We ran HSE06-D3(BJ)//r2SCAN+rVV10 on the reaction C6H6O3P* + H* → PhPO3H2 at a full inhibitor layer of phenylphosphonic acid (bound by PhPO3H2 + OH* → PC6H5O3* + H* + H2O; 3.3 per nm²) on OH-terminated amorphous HfO2 (6.7 OH nm⁻²) (A = 1.19 nm² per cell) (remark: r2SCAN+rVV10 missed its lab check on layers' densities and losses; one patch of a glass that a learned potential made) and found that its energy of reaction to the separated products is 4.53 eV.